Simulation summary

CuMg11Ni12O24 [P-1] | r²SCAN+U | ρ: 5.34 g cm⁻³ | ΔE vs. competing phases: 12 meV per atom
MnClF [Pmmn] | r²SCAN+rVV10 | ρ: 3.26 g cm⁻³ | ΔE vs. competing phases: 55 meV per atom | E_coh: 4.12 eV atom⁻¹